With DFT-r2SCAN, we obtain for Sc3HfCu2 (space group P4mm, no. 99) a reflectivity for light of wavelength 450 nm of 48 %, a reflectivity for light of wavelength 550 nm of 53 %, a reflectivity for light of wavelength 633 nm of 55 % and a reflectivity for light of wavelength 650 nm of 55 %.
With DFT-r2SCAN, we obtain for La6ZnIn5 (space group Cmmm) a reflectivity for light of wavelength 450 nm of 57 %, a reflectivity for light of wavelength 550 nm of 61 %, a reflectivity for light of wavelength 633 nm of 56 % and a reflectivity for light of wavelength 650 nm of 56 %.